Computed values

| crystal | symmetry | system | theory | remark | result |
|---|---|---|---|---|---|
| ferroelectric Pca2_1 Hf0.5Zr0.5O2(001) film sandwiched between Ti-terminated TiN(111) electrodes under short-circuit conditions | - | 8 cation planes thick, ordered alloy, rock-salt TiN strained to fit the film, single domain, polarization counted from cubic fluorite, with Al in place of all the outermost cations and 1/2 O removed for each outermost cation at its top interface, polarized toward the top interface | LDA on r2SCAN+rVV10 geometries | the same calculation in HSE06 missed its lab check; an interface reacted | electron Schottky barrier height with polarization pointing away from the interface 0.70 eV; electron SBH at the interface on the head side of the polarization vector 0.43 eV; hole Schottky barrier height with polarization pointing away from the interface 3.27 eV; depth of the valence-band maximum below the electrode Fermi level (P toward the interface) 3.55 eV |
| regular arsenic-arsenic bond near the interface of Al2O3 with the arsenic-terminated (001) face of GaAs | - | 1.5 Å into the GaAs from interface 2, the lower As-terminated (001) face of GaAs against Al2O3, total charge +1, reaction: among the atoms of As-H-As, a step that breaks As-H, As-As and O-Al and forms As-As, As-Al and O-H | HISS | one path at one site in one model; a more direct path may be much lower; an end point may not be fully relaxed; more than one step, with one saddle converged; the products have a lower arrangement; not checked against measurements | reverse barrier 0.62 eV |
| substitutional V on the Ta site in amorphous TaC | - | averaged over sites | r2SCAN | a learned potential made the glass | Bader charge of V 1.26 e; Bader region volume of the V atom 10.3 Å^3; local moment on the V atom 0.4 μ_B; minimum interatomic distance to V 2.04 Å |
| elementary step CH3CH(CH3)OH* → CH3CH(CH2)OH* + H* on EtCp-covered Mo(110) (2.3 EtCp nm⁻²) | - | slab area 1.75 × 10⁻¹⁴ cm² per cell | RPBE//rev-vdW-DF2 | the clean surface's cell may differ in width | ΔETS relative to the clean surface (gas-phase reference for both) 1.20 eV |
| H-covered Si(001)-2×1 | - | reaction GeH3SiH3(g) + H* → GeH3* + SiH4(g) (exchange with a surface group; the molecule's Ge atom gives one of its own H atoms to the leaving group, and takes the surface's) at a surface Si atom, 2.36 nm² cell | transition-state theory on RPBE//r2SCAN+rVV10 | not checked against measurements | log10 of the reaction rate per free site (s⁻¹) from the gas phase at 1 Torr and 400 °C -10.3; log10 of the reaction rate per free site (s⁻¹) from the gas phase at 1 Torr and 600 °C -7.3; log10 of the reaction rate per free site (s⁻¹) from the gas phase at 1 Torr and 800 °C -5.4; log10 of the reaction rate per free site (s⁻¹) from the gas phase at 1 Torr and 1000 °C -4.0 |
| MgO (magnesium oxide) | - | complex formed by a Na-for-Mg substitution and a Na-for-Mg substitution, charge 0, spin 1, about D2h symmetry, nucleus: Na with 6 O at 2.20 to 2.30 Å, part of the defect, 2.3 Å from the atom with the most spin, mean of 2 alike | PBEsol on HSE06 geometries | HSE06, which gave the structure, may spread the hole too far; not a gapped ground state in this method | CQ(²³Na) -1.65 MHz; atomic spin population (Voronoi partitioning) 0.003 electrons |
| β-gallium oxide | - | Ni-for-Ga substitution, octahedrally coordinated Ga site, q = +1 | HSE06 (partly with r2SCAN force constants) + T-matrix | not checked against measurements; the defect's scattering is probably a little low; a charged defect's resonance can depend on the cell's size; the change in the bonds probably reaches beyond the atoms calculated | lowest-lying phonon scattering resonance frequency, phase-shift derived, sharp or broad 5.1 THz |
| oxygen vacancy in amorphous indium–gallium–zinc oxide (In:Ga:Zn atomic ratio 1:1:4) | - | model 4 (156 atoms/cell) | HSE06 (relaxed in HSE06) + transition-state theory with r2SCAN prefactors | a learned potential made the glass; not checked against measurements; corrected for the glass's own relaxation | base-10 logarithm of the defect diffusivity in cm²/s at 100 °C, Fermi energy at the conduction band edge, with trapping at charge 0 -20.4; base-10 logarithm of the defect diffusivity in cm²/s at 200 °C, Fermi energy at the conduction band edge, with trapping at charge 0 -16.4 |
| individual tungsten adatom on a two-monolayer pseudomorphic ruthenium film on Cu(111) | - | - | PBEsol | not checked against measurements; the adatom is partly embedded, or the surface buckles under it; probably depends on the cell's size; the added element's arrangement is assumed | lowest-barrier direction's hop activation energy 0.718 eV |
| Al(N(CH3)2)2Cl(ads) on aluminum/ruthenium-terminated RuAl(110) | - | - | RPBE//rev-vdW-DF2 | the same calculation in rev-vdW-DF2 missed its lab check | adsorption energy (negative values indicate binding) -1.13 eV; reaction energy of formation from solid aluminum and the gases CH4, NH3, HCl and H2 2.06 eV |
| am-Al2O3 with a surface OH concentration of 7.2 per nm² | - | N atom (in C16H41N4Ta; bonded to C and Ta) of reacted Ta(NtBu)(NEt2)3 (turned into C16H41N4Ta (with H2 from the slab, on O)), coverage 0.45 × 10¹⁴ cm⁻² | HSE06 ΔSCF on r2SCAN+rVV10 geometries | not checked against measurements; one small patch, and a learned potential made the glass; the surface is metastable, as it has a lower form; other products may be lower | core-level N 1s binding-energy shift (relative to N bonded to C and Ta in gaseous Ta(NtBu)(NEt2)3) 0.03 eV |
| Rh (rhodium) | Fm-3m, #225 | substitutional-interstitial Ti-C pair (Ti on the Rh site), 3.36 Å pair in a 108-site cell, 3 host atoms common to both first shells, C–Rh coordination number 6 | r2SCAN | - | shortest carbon-rhodium distance 2.00 Å |
| inward hopping of O atoms at the Ti5Si3(0001) surface with Si/Ti termination | - | O at 2.1 at./nm², from its strongest binding site on the surface to its strongest within 2.15 Å below it | r2SCAN+rVV10 on rescaled rev-vdW-DF2 geometries | not checked against measurements; the slab may have a lower magnetic state | overall energy barrier without zero-point correction 1.28 eV |
| the gas-phase dissociation Ti(SiH3)(NMe2)3 → Ti(NMe2)3 + SiH3 | - | - | PBE0-D3(BJ)//ωB97X-D3(BJ) | not checked against measurements | ΔE_diss(0 K) 2.42 eV |
| IrSi (iridium monosilicide) | Pnma, #62 | Rh-for-Ir substitution | RPBE on r2SCAN geometries | not checked against measurements | Rh impurity formation energy, referenced to bulk Rh and bulk Ir -0.30 eV |
| ruthenium at the coincidence interface joining Rh(111) to bcc Ta(110) | - | areal solute density 1/0.75 nm⁻², commensurate 6:5 surface cells, θ = 19.5°, ε(Ta) = -0.4%, -2.4% | RPBE | the same calculation in r2SCAN missed its lab check; an idealized interface, with no sites tried inside the Ta; the conductor would break within itself first | Rice-Wang change in work of separation per solute atom, solute on the Rh fracture surface (negative if embrittling) -0.16 eV |
| Pt (platinum) | Fm-3m, #225 | freestanding (111) thin film (t = 1.13 nm), 5 atomic planes, ordered array of 7.5 N adatoms per nm² on the upper surface, at 300 K, current flow in the [1-21] direction | RPBE on rescaled PBEsol geometries | not checked against measurements | ballistic conductance per unit width 18.2 G₀/nm; Sharvin conductance per unit cross section GSh/A 1.22 ×10¹⁵ S/m²; Sharvin conductance per unit area relative to the bulk value 0.600; conductivity normalised by its bulk value at the same constant τ 0.430; ballistic conductance normalized to the clean-film value in the same crystallographic direction 0.697 |
| SiHBr* dissociation to SiBr* and H* on Mo/Si-terminated t-MoSi2(110) | - | - | harmonic transition-state theory on r2SCAN+rVV10//rev-vdW-DF2 | the same calculation in rev-vdW-DF2 missed its lab check on barriers; only an estimate, as no saddle converged | base-10 logarithm of the forward reaction rate constant in s⁻¹ at 200 °C 6.7; base-10 logarithm of the forward reaction rate constant in s⁻¹ at 300 °C 7.8; base-10 logarithm of the forward reaction rate constant in s⁻¹ at 400 °C 8.6; log10 of the reverse rate constant in s⁻¹ at 300 °C, per site at unit coverages 8.1 |
| α-quartz SiO2(10-10) with 7.6 vicinal silanols per nm² | - | ordered monolayer of the aminosilane C12H29NSi (O-H* + R-SiMe2(NMe2) → O-SiMe2R* + HNMe2, R = octyl), 2.55 molecules per square nanometre, with 2 in the computational cell | BEEF-vdW on rev-vdW-DF2 geometries | not checked against measurements | ΔE_rxn per molecule (vs uncoated surface + gas, negative if favourable) -1.06 eV |
| ordered Ga0.875Al0.125As | F-43m, #216 | interstitial Mn, chemically ordered alloy | r2SCAN | - | dNN(Mn–As) at q = +2 2.51 Å; dNN(Mn–As) at q = +1 2.46 Å |
| HfZrO4 | Pc | Al on Zr's site next to Y on Zr's site, polar orthorhombic phase, Hf and Zr in alternate (001) planes, charge -1, spin 1/2, about C1 symmetry, nucleus: Zr with 7 O at 2.06 to 2.25 Å, 3.6 Å from the atom with the most spin | HSE06 | this charge is never the stable one | quadrupole interaction constant eQV_zz/h for zirconium-91 -16.7 MHz; EFG asymmetry parameter η 0.49; atomic spin population (Voronoi partitioning) -0.001 electrons; s-orbital spin population in the atom's PAW sphere -0.001 electrons; d-projected spin magnetization within the atom's PAW sphere -0.001 electrons |
| free-standing wz-AlN(10-10) (bulk space group P6_3mc, thickness of 6 cation layers) | - | 3×2 cell, bare, 1 Lu_Al per 92 Å² cell, dopants in the second cation layer | one-shot HSE06 on r2SCAN+rVV10 orbitals and geometries | not checked against measurements | solution energy (taking up rock-salt LuN and giving off wurtzite AlN) 1.461 eV per Lu |
| Mo3Si (trimolybdenum silicide) | Pm-3n, #223 | W diffusion by exchange with a vacancy, substituting for Mo, as a complex with a vacant Mo site | PBEsol on r2SCAN geometries | the same calculation in r2SCAN missed its lab check; an upper bound | Q at fixed vacancy concentration 3.20 eV |
| Ru(10-10) with 1.1 Cl/nm² on the terrace | - | etch step *RuCl2 + *Cl → RuCl3(g) (the Ru is an adatom, and takes Cl from the terrace), periodic surface cell, 0.92 nm² in area | RPBE//r2SCAN+rVV10 | not checked against measurements; its electronic state is in doubt; r2SCAN+rVV10's magnetism here may be an artefact | barrier height 0.44 eV; backward barrier from the adsorbed product state -0.02 eV |
| an extra Mo atom in amorphous Y2Si2O7 | - | charge 0, mean over cells | DD-PBE0 on r2SCAN geometries | not checked against measurements; a learned potential made the glass; a lower path may be missing | barrier for 10 Å migration out of its deepest site 3.17 eV |
| interstitial W atom in a-SiC:H with 42% H | - | energetically preferred site of each cell, arithmetic mean over cells | DD-PBE0 on r2SCAN geometries | not checked against measurements; the glass is a bond-switching model; charge or spin leaves the guest in some cells; inside a band | transition level ε(3+/2+) measured from the VBM -0.21 eV |
| 2H-MoTe2 (space group P63/mmc) with I replacing 2.08% of the Te atoms (5.4×10²⁰ cm⁻³) | - | bulk layered structure, periodically repeated neutral impurities, r2SCAN+rVV10 lattice of the pure host, spin-orbit coupling not included | TASK on r2SCAN+rVV10 geometries | the same calculation in HSE06 missed its lab check | rigid-band optical mass m*_opt along c of the undoped crystal at matched electron density 1.23 m_0; conductivity effective mass perpendicular to c (pristine host, rigid-band model, same electron density) 0.603 m_0 |
| amorphous Ga-Zn oxide (Ga:Zn = 1:2) | - | O atom (neighbours Ga at 1.88 Å (which has 4 O), Zn at 1.98 Å (4 O), Zn at 2.00 Å (4 O), Zn at 2.04 Å (4 O)), defect-free, quenched sample 6, 1 eV broadening, energy scale calibrated to ZnO's measured peak | LAK with a full core hole on r2SCAN geometries | such values missed their lab check; a learned potential made the glass | O K-edge XANES onset energy at σ = 0.25 Mb 532.94 eV; centroid energy of the O K-edge absorption spectrum between 528 and 548 eV 538.44 eV; 1st peak energy in O K-XANES (of 3 peaks) 534.8 eV; O K-edge NEXAFS peak energy (2nd peak out of 3) 536.8 eV; hν at O K-edge XAS peak 3 of 3 546.8 eV |
| substitutional Mo on Al sites at the RuAl(110)/O-terminated α-quartz SiO2(0001) coincidence interface | - | areal solute density 1/1.26 nm⁻², commensurate 10:6 surface cells, θ = 0°, ε(SiO2) = 1.1%, -1% | r2SCAN | this method missed its lab check; an idealized interface, with no sites tried inside the SiO2; the partner has distorted; may not be fully relaxed; the host has moments that may be an artifact; the interface was relaxed in a higher electronic state; the conductor would break within itself first; the fracture surfaces are metastable; the bare oxygen-rich face may have a lower form | change in Griffith work of interfacial separation per solute atom (Rice-Wang, negative if embrittling), solute on the RuAl fracture surface 0.02 eV; segregation-induced change in W_sep per unit area (solute staying on the RuAl fracture surface) 0.00 J m⁻² |
| Pd2Si (palladium silicide) | P-62m, #189 | (10-10) face, Fe2P-type structure, 16.8 Å slab, relaxed in the 1×1 cell, cut between atomic planes 1.49 Å apart, with Pd and Si outermost on one side and Pd on the other, on the side cut with Pd and Si outermost, for the outermost Pd atom | r2SCAN | may depend on the slab's thickness; the slab may have begun to change phase, so it may depend on the thickness | atomic displacement along the outward surface normal from the bulk-truncated position 0.04 Å; in-plane displacement from the bulk position 0.21 Å; net Bader charge -0.44 e; shortest palladium-silicon distance 2.404 Å |
| In-Zn-O in the amorphous phase (In:Zn at. ratio 5:1) | - | In atom (bonded to 6 O; 2.57 Å from the defect) at interstitial H (charge +1; as a hydroxyl; nearest metals Zn at 2.3 Å, Zn at 2.3 Å, In at 2.5 Å, In at 2.6 Å and In at 2.7 Å) | r2SCAN | not checked against measurements; a learned potential made the glass; without the cell's charged background, about 0.2 eV higher per unit of positive charge; with the core hole its sign may differ | initial-state indium 1s core-electron binding energy minus its mean value in the film without defects -0.25 eV; initial-state In 1s core-level binding energy shift relative to the same atom in the defect-free structure 0.35 eV |
| reaction MoH2Cp2(g) + 7/2 N2H4(g) → MoN(s) + 2 C2H2(g) + 6 HCN(g) + 8 H2(g) | - | - | RPBE//rev-vdW-DF2 | this method missed its lab check, putting depositions too far uphill | electronic contribution to the reaction energy 8.47 eV; Gibbs reaction energy at 200 °C, all gases at 1 bar each -1.54 eV; Gibbs reaction energy at 300 °C, all gases at 1 bar each -3.18 eV; Gibbs reaction energy at 400 °C, all gases at 1 bar each -4.84 eV |